Simulation summary

r2SCAN+rVV10 predicts that tetragonal TiAl(110) deposited on trirutile MgSb2O6(100) (remark: this method failed a lab check: work of separation) has a work of separation of 3.69 J/m².

r2SCAN+rVV10 gives Fm-3m TaN(100) on C2/m Zn2V2O7(021) (remark: this method failed a lab check: work of separation) a work of separation of 1.99 J/m².

r2SCAN+rVV10 gives Pd(111) on a BiOCl(001) (matlockite structure) substrate a spacing of 2.58 Å.

a dielectric-dependent hybrid with spin–orbit coupling predicts that a β-(Al0.25Ga0.75)2O3/β-AlGaO3 heterostructure (substrate: β-Ga2O3(−201)) (remark: this method failed a lab check: barrier for holes) has a hole barrier from the first layer into the second of 0.153 eV.